DFT results

compound	system	theory	remark	result
an adlayer of dmap on Al/Cu-terminated θ-CuAl2(101)	1.88 nm² cell, dmap: 1-dimethylamino-2-propoxide	optB88-vdW//rev-vdW-DF2	not checked against measurements	mean formation energy per adsorbate (0.5 per nm², against CH4(g), H2O(g), NH3(g) and H2(g)) 2.17 eV; mean formation energy per adsorbate (1.1 per nm², against CH4(g), H2O(g), NH3(g) and H2(g)) 2.35 eV; mean formation energy per adsorbate (1.6 per nm², against CH4(g), H2O(g), NH3(g) and H2(g)) 2.50 eV; mean formation energy per adsorbate (2.1 per nm², against CH4(g), H2O(g), NH3(g) and H2(g)) 2.61 eV; mean formation energy per adsorbate (2.7 per nm², against CH4(g), H2O(g), NH3(g) and H2(g)) 2.70 eV; mean formation energy per adsorbate (4.3 per nm², against CH4(g), H2O(g), NH3(g) and H2(g)) 2.98 eV
adlayer of iPr-amd on Al-terminated Ni2Al3(10-11)	1.93 nm² cell, iPr-amd: N,N'-diisopropylacetamidinate	r2SCAN+rVV10//rev-vdW-DF2	not checked against measurements; a forced packing, past saturation	mean formation energy per adsorbate (2.6 per nm², against CH4(g), NH3(g) and H2(g)) 6.69 eV